Calculated properties

Compound  System  Functional  Remark  ²H quadrupole coupling constant C_Q [MHz]  Electric field gradient asymmetry parameter
InGaZnO4 in a low-density amorphous state at 4.75 g/cm³  H atom (neighbours Ga at 1.57 Å (which has 3 O); nearest O at 2.75 and 2.95 Å) at an O vacancy holding two H (charge +2; as one H on metal and a hydroxyl; the missing O was bonded to 1 Ga and 2 Zn; nearest metals Ga at 1.8 Å, Zn at 2.5 Å, Zn at 2.8 Å, In at 3.1 Å and Ga at 3.7 Å)  HSE06 on r²SCAN geometries  such values missed their lab check, which had only other elements; a learned potential made the glass  0.073  0.02